Computed values

Task: estimate the rev-vdW-DF2 result for an ordered monolayer of the sulfonic acid C6H6O3S (R-SO3H → RSO3* + H*, R = phenyl, H* on a surface anion) on bare monoclinic ZrO2(001) (2.48 molecules per nm², 2 per cell) (remark: this kind of calculation missed its lab check; such changes were mostly too negative; the surface may rebuild to a lower form; includes a rearrangement of the surface).
Answer: work function shift relative to the uncoated surface, from the vacuum potential step in the absence of band bending -0.96 eV

Task: estimate the harmonic transition-state theory on rev-vdW-DF2 result for the reaction Al(N(CH3)2)3* + ZrCp2Cl2* → Al(N(CH3)2)3Cl* + ZrCp2Cl* on Al-terminated D023-ZrAl3(110) (remark: this method missed its lab check on barriers).
Answer: log10 k_fwd (s⁻¹ per site, unit coverages) at 200 °C -1.0, log10 k_fwd (s⁻¹ per site, unit coverages) at 300 °C 1.3, log10 k_fwd (s⁻¹ per site, unit coverages) at 400 °C 2.9 and log10(k_rev/s⁻¹) at 300 °C, per site at unit coverages 1.7

Q: What does ωB97M-V/SMD//B3LYP-D4 give for the Si(OH)3-CH2F cluster (modelling a low-k film, as deposited or after a plasma) undergoing Si-C bond cleavage by F⁻ in water (3 further explicit waters, etchant at 1 mol/L, associative path) (remark: this method missed its lab check; the change with temperature is unreliable)?
A: The free energy of activation ΔG_act (80 °C, max. rise from reactants or any prior minimum) is 138.3 kJ mol⁻¹ and the decadic logarithm of the Eyring–Polanyi rate per bond in s⁻¹ at 80 °C with etchant at 1 mol dm⁻³ is -7.6.

Q: What does rev-vdW-DF2 give for the reaction Ir(hfac)(CO)2* + H* → Ir(CO)2* + Hhfac* on Ir(100) (Hhfac: hexafluoroacetylacetone (enol), hfac: hexafluoroacetylacetonate) (remark: this method missed its lab check; the saddle is only one stage's, and another may be higher; the barrier may be too low, as DFT didn't follow the whole path; DFT didn't follow the whole path)?
A: The reaction barrier referenced to the separately adsorbed reactants is 0.91 eV.